Simulation summary

r2SCAN+rVV10 gives the band of the bend of SiH bonded to two Si (mixed with the bend of H bonded to two Si; the lower in wavenumber of 2 such; one mode per cell) at the reacting site after the step Cl* + H* → HCl(g) (with both atoms from the first of two neighbouring top atoms that aren't dimerised (SiH-Cl and SiH-H); each site atom also has an outer H) on otherwise hydrogen-saturated 2×1 silicon (001) surface (2.4 nm² surface cell) (remark: not checked against measurements; this method's intensities are noisy on Si and Ge, and weak ones by twofold or more; the product may have lower forms) an IR intensity per cell with the field normal to the surface of 0.0 km/mol. DFT (PBEsol) predicts that the band of the Si-O stretch of O bonded to Hf and Si (mixed with the antisymmetric Hf-O stretch of O bonded to Hf and Si; the 3rd highest in wavenumber of 3 such; one mode per cell) at the reacting site after the step O-H* + (O)2HfCl2* → (O)3HfCl* + HCl (earlier: HfCl4 binds at O-H and loses Cl as HCl, then the grafted group loses Cl as HCl to another O-H) on amorphous SiO2 with 4.1 OH per nm² (1.5 nm² cell) (remark: not checked against measurements; one small patch, and a learned potential made the glass; the product may have lower forms; rough, from few k-points) has an integrated IR absorption intensity per cell, summed over both in-plane polarisations of 640 km/mol.